DFT results

With PBEsol, we obtain for Mn_Sn in D019 Ti₃Sn [No. 194] (Mn doping level: 16.7%) a density of states within about 0.4 eV of the Fermi level of 1.213 states/eV per atom, a spin polarisation near the Fermi level of 3.20 %, a net spin moment of the cell of 2.894 μB and a largest spin moment on one atom of 2.920 μB.
Calculations on a sheet of SnGeS₂Se₂ [No. 11] (2 layers thick) with r2SCAN+rVV10 yield an electron affinity of 5.47 eV.
Calculations on Ti₃Zn₂Ga(100) surface [No. 65] (t_film = 5.9 Å) with PBEsol yield a density of states within about 0.2 eV of the Fermi level of 1.308 states/eV per atom.
Calculations on Rh₂ZnIn₅(001) surface [No. 84] (t_film = 7.1 Å) with HSE06 yield a calculated band gap of 0.00 eV.